Task: estimate the HSE06+D3(BJ) result for rhombohedral As2S2Te [No. 160].
Answer: computed band gap Eg 1.2 eV

Q: What does r2SCAN meta-GGA give for tetragonal ordered Al0.8Ga0.2P [No. 82] (at the lattice parameters of Al4GaAs5)?
A: The θD from elastic constants is 517.4 K.

Q: What does MS2 give for SnGe2O4 [Pmc21] (remark: doubtful: it includes the strain energy of another functional's geometry)?
A: The enthalpy of formation is -1.5 eV atom⁻¹.

Q: What does r2SCAN meta-GGA give for tetragonal Pd7Al [No. 139] (+0.8% biaxial strain parallel to (001))?
A: The out-of-plane strain normal to (001) is -1.193 %.

Q: What does r2SCAN+rVV10 give for cubic Os3Si [No. 225]?
A: The volume per atom is 14 Å³ per atom.

Q: What does GGA-PBEsol give for trigonal Cr3NbZr2N6 [No. 156]?
A: The density of states within about 0.4 eV of the Fermi energy is 0.423 states/eV per atom, the spin polarization P close to the Fermi level is 15.59 % and the highest spin moment of any atom is 2.368 μB.

Task: estimate the vdW-DF2 result for PbTiAs2O8 [C2/m] (+4.5% biaxial strain in the (010) plane) (remark: doubtful).
Answer: harmonic average of the effective mass of holes over crystal directions 2.215 m_e

Q: What does EAM (force field) give for rhombohedral CoPd3Pt3 [No. 160]?
A: The volume per atom is 14 Å³ per atom.

Q: What does r2SCAN meta-GGA give for hexagonal URhGa [No. 189] (remark: doubtful)?
A: The enthalpy of formation is -0.7 eV atom⁻¹.

Task: estimate the TM result for Zr3PtPdNiAl3 [P-6].
Answer: computed band gap Eg 0.0 eV

Task: estimate the rVV10 result for triclinic C7H6FN3O4S2 [No. 1] (+2.4% biaxial strain parallel to (001)).
Answer: volume per atom 11 Å³ per atom

Q: What does r2SCAN+D3(BJ) give for triclinic C4H20Cl6Ir2O6 [No. 2] (+1.5% strain applied along the [100] axis) (remark: doubtful)?
A: The harmonic average of the effective mass of holes over crystal directions is 7.671 m_e.

Q: What does PBEsol+DMFT give for monoclinic Fe3CoPd2 [No. 12]?
A: The max. long-lived d moment (PM state) is 2.538 μB and the largest instantaneous d-electron local moment is 2.765 μB.

Q: What does MACE-MPA-0 (machine-learned potential) give for orthorhombic NaCa2Ga4 [No. 71] (-0.75% biaxial strain parallel to (100)) (remark: doubtful: it relaxed to a cell whose proportions differ from the given one's by over 8%)?
A: The volume per atom is 23 Å³ per atom.

Q: What does r2SCAN+D3(BJ) give for Cu2V2Se3S3 [Pm] (+1.5% uniaxial strain along [001], other dimensions held)?
A: The average nearest-neighbor distance ⟨dNN⟩ is 2.361 Å, the shortest S–neighbor distance in the first coordination shell is 2.299 Å and the maximum distance from S to its first-shell neighbors is 2.413 Å.

Q: What does GGA-PBEsol give for tetragonal FeGe2 [No. 140]?
A: The enthalpy of formation is -0.2 eV atom⁻¹.